Ga₂Al₃As₄Sb [R3m], (112̄0)-oriented surface, slab thickness = 6.1 Å; DFT (PBEsol); valence band maximum below the vacuum level: 5.12 eV